Simulation summary

| crystal | space group | case | theory | remark | result |
|---|---|---|---|---|---|
| ordered Si$_{0.0625}$Ge$_{0.9375}$ | P3m1 | point defect V$_\text{Ge}^{0}$ (site 9 of 15), 48-atom cell | DFT (PBEsol) | - | mean outward relaxation of the nearest neighbours around the defect -0.472 Å; largest displacement of a host atom 0.591 Å |
| TaWMoN$_3$ | P3m1 | point defect V$_\text{W}^{0}$, 24-atom cell | DFT (PBEsol) | - | mean outward relaxation of the nearest neighbours around the defect 0.055 Å; largest displacement of a host atom 0.093 Å |
| Li$_3$PS$_2$Se$_2$ | Fmm2 | point defect Se$_\text{S}^{0}$, 32-atom cell | DFT (PBE) | doubtful: the result may have an error that comes from the set-up or the analysis | mean outward relaxation of the nearest neighbours around the defect 0.055 Å |
| manganese monoselenide | R$\bar{3}$m | point defect V$_\text{Mn}^{0}$, 28-atom cell | DFT (PBEsol) | - | mean outward relaxation of the nearest neighbours around the defect 0.065 Å; largest displacement of a host atom 0.121 Å |
| lutetium(III) fluoride | P$\bar{3}$c1 | point defect V$_\text{F}^{0}$ (next to 9 F and 3 Lu), 24-atom cell | DFT (PBE) | - | mean outward relaxation of the nearest neighbours around the defect -0.053 Å; largest displacement of a host atom 0.495 Å |
| ordered Si$_{0.5}$Ge$_{2.5}$N$_4$ | I$\bar{4}$ | point defect Si$_\text{Ge}^{0}$ (site 2 of 2), 28-atom cell | DFT (PBEsol) | - | mean outward relaxation of the nearest neighbours around the defect -0.094 Å; largest displacement of a host atom 0.098 Å |
| ZrTa2Nb3N6 | Cm | neutral Zr-on-Ta antisite (site 1 of 2), 36-atom cell | DFT (PBEsol) | - | mean outward relaxation of the nearest neighbours around the defect 0.053 Å; largest displacement of a host atom 0.057 Å |
| PtPdSi$_2$ | P2$_1$/m | point defect V$_\text{Pd}^{0}$, 32-atom cell | DFT (PBEsol) | - | mean outward relaxation of the nearest neighbours around the defect -0.092 Å; largest displacement of a host atom 0.238 Å |
| NbMoS2Se2 | P-6m2 | neutral Mo vacancy, 24-atom cell | PBE+D3(BJ) | - | mean outward relaxation of the nearest neighbours around the defect -0.038 Å; largest displacement of a host atom 0.038 Å |
| PtPdAu$_2$ | P2/m | point defect V$_\text{Au}^{0}$ (next to 6 Au, 2 Pd and 4 Pt), 32-atom cell | DFT (PBE) | - | mean outward relaxation of the nearest neighbours around the defect -0.057 Å; largest displacement of a host atom 0.094 Å |
| ordered Ta$_{0.75}$Nb$_{0.25}$C | Cmmm | point defect Nb$_\text{Ta}^{0}$ (site 1 of 2), 32-atom cell | r2SCAN meta-GGA | - | mean outward relaxation of the nearest neighbours around the defect 0.017 Å; largest displacement of a host atom 0.017 Å |
| indium monoantimonide-I | - | point defect In$_\text{Sb}^{0}$, 32-atom cell | DFT (PBE) | - | mean outward relaxation of the nearest neighbours around the defect -0.039 Å; largest displacement of a host atom 0.039 Å |
| BaZnBO$_3$F | P$\bar{6}$ | point defect V$_\text{F}^{0}$, 28-atom cell | DFT (PBE) | - | mean outward relaxation of the nearest neighbours around the defect -0.541 Å; largest displacement of a host atom 0.541 Å |
| α-trigermanium tetranitride | - | point defect V$_\text{Ge}^{0}$ (site 2 of 2), 28-atom cell | r2SCAN meta-GGA | - | mean outward relaxation of the nearest neighbours around the defect 0.064 Å; largest displacement of a host atom 0.392 Å |
| ordered CdS$_{0.25}$Se$_{0.25}$Te$_{0.5}$ | P3m1 | point defect V$_\text{Se}^{0}$, 32-atom cell | DFT (PBE) | - | mean outward relaxation of the nearest neighbours around the defect -0.056 Å; largest displacement of a host atom 0.952 Å |
| ordered MgGe$_{0.5}$Si$_{0.5}$N$_2$ | P2$_1$ | point defect V$_\text{Ge}^{0}$, 32-atom cell | DFT-LDA | - | mean outward relaxation of the nearest neighbours around the defect 0.164 Å; largest displacement of a host atom 0.292 Å |
| TaW$_2$ | Fmmm | point defect V$_\text{W}^{0}$, under -1.2% of biaxial strain in the (001) plane ({110} on the underlying cubic axes), 36-atom cell | DFT (PBE) | - | mean outward relaxation of the nearest neighbours around the defect -0.027 Å; largest displacement of a host atom 0.070 Å |
| YFe$_4$Al$_8$ | I4/mmm | point defect Fe$_\text{Al}^{0}$ (14-fold site), 26-atom cell | DFT (PBEsol) | - | mean outward relaxation of the nearest neighbours around the defect -0.031 Å; largest displacement of a host atom 0.060 Å |
| WTiSe$_2$Te$_2$ | P$\bar{6}$m2 | point defect Se$_\text{Te}^{0}$, 24-atom cell | rev-vdW-DF2 | - | mean outward relaxation of the nearest neighbours around the defect -0.052 Å; largest displacement of a host atom 0.054 Å |
| Cd2TeSe | P-4m2 | neutral Te vacancy, 32-atom cell | r2SCAN meta-GGA | - | mean outward relaxation of the nearest neighbours around the defect -0.140 Å; largest displacement of a host atom 0.852 Å |
| ordered GaTe$_{0.25}$Se$_{0.625}$S$_{0.125}$ | Pm | point defect V$_\text{Se}^{0}$ (site 2 of 5), 32-atom cell | PBE+D3(BJ) | - | mean outward relaxation of the nearest neighbours around the defect -0.111 Å; largest displacement of a host atom 0.450 Å |
| rock-salt hafnium(IV) carbide | - | point defect V$_\text{Hf}^{0}$, 32-atom cell | DFT-LDA | - | mean outward relaxation of the nearest neighbours around the defect 0.091 Å; largest displacement of a host atom 0.091 Å |
| ordered Zr$_{0.25}$Ti$_{0.75}$O$_2$ | Pm | point defect V$_\text{O}^{0}$ (site 7 of 8), 24-atom cell | DFT (PBEsol) | - | mean outward relaxation of the nearest neighbours around the defect -0.049 Å; largest displacement of a host atom 0.166 Å |
| Ge$_2$Si | F222 | point defect V$_\text{Ge}^{0}$ (next to 4 Si), under -1% of biaxial strain in the (110) plane ({100} on the underlying cubic axes), 30-atom cell | DFT (PBEsol) | - | mean outward relaxation of the nearest neighbours around the defect -0.459 Å; largest displacement of a host atom 0.506 Å |